Simulation summary

crystal  symmetry  case  theory  theoretical widest gap near the Fermi level [eV]  theoretical gap between filled and empty levels [eV]  net spin moment of the cell [μB]  largest spin moment on one atom [μB]
TiSiC2  R3m  neutral Ti vacancy, 28-atom cell  HSEsol  0.512  0.000  2  0.385